Simulation summary

## sillenite Bi12GeO20, interstitial Bi (Bi_i)
r²SCAN with HSE06 band edges results
remark: further charges may be stable
unpaired electrons (charge +3): 0.00
unpaired electrons (charge +2): 1
unpaired electrons (charge +1): 0.00

## KSnPS4 in P21/c, Sb on Sn's site
r²SCAN with HSE06 band edges results
unpaired electrons (charge +1): 0.00
unpaired electrons (charge 0): 1
unpaired electrons (charge -1): 0.00

## AgCu2NbSe4 in No. 111, W-for-Nb substitution (W_Nb)
r²SCAN+rVV10 with HSE06 band edges results
unpaired electrons (charge +1): 0.00
unpaired electrons (charge 0): 1
unpaired electrons (charge -1): 2

## gallium vanadate in No. 63, Mg-for-Ga substitution (Mg_Ga)
r²SCAN with HSE06 band edges results
remark: further charges may be stable
unpaired electrons (charge 0): 1
unpaired electrons (charge -1): 0.00

## LaSb3O9 in No. 63, La on the Sb site (La_Sb), 4a (0, 0, 0)
r²SCAN with HSE06 band edges results
remark: further charges may be stable
unpaired electrons (charge -1): 1
unpaired electrons (charge -2): 0.00

## Zr5Ti7O24 in No. 7, O vacancy (V_O), 2a (0.06, 0.34, 0.33)
r²SCAN with HSE06 band edges results
remark: further charges may be stable
unpaired electrons (charge +2): 0.00
unpaired electrons (charge +1): 1
unpaired electrons (charge 0): 0.00

## diamond (carbon), interstitial B atom (B_i)
r²SCAN with HSE06 band edges results
remark: further charges may be stable
unpaired electrons (charge +1): 0.00
unpaired electrons (charge 0): 1
unpaired electrons (charge -2): 1

## rubidium lithium molybdate in No. 9, interstitial H atom (H_i)
r²SCAN with HSE06 band edges results
unpaired electrons (charge +1): 0.00
unpaired electrons (charge 0): 1
unpaired electrons (charge -1): 0.00

## fergusonite lutetium niobate in No. 15, Lu vacancy (V_Lu)
r²SCAN with HSE06 band edges results
remark: further charges may be stable
unpaired electrons (charge +2): 1
unpaired electrons (charge +1): 2
unpaired electrons (charge 0): 1
unpaired electrons (charge -1): 0.00
unpaired electrons (charge -3): 0.00

## zircon-type ScPO4 in I41/amd, interstitial Sc
r²SCAN with HSE06 band edges results
unpaired electrons (charge +3): 0.00
unpaired electrons (charge +2): 1
unpaired electrons (charge +1): 0.00
unpaired electrons (charge 0): 1

## normal spinel magnesium orthotitanate, Ti on the Mg site (Ti_Mg)
r²SCAN with HSE06 band edges results
remark: further charges may be stable
unpaired electrons (charge +2): 0.00
unpaired electrons (charge +1): 1
unpaired electrons (charge 0): 2

## Cu2AlBS4 in I-4, Al vacancy
r²SCAN with HSE06 band edges results
unpaired electrons (charge +2): 1
unpaired electrons (charge +1): 0.00
unpaired electrons (charge -1): 0.00
unpaired electrons (charge -2): 1
unpaired electrons (charge -3): 0.00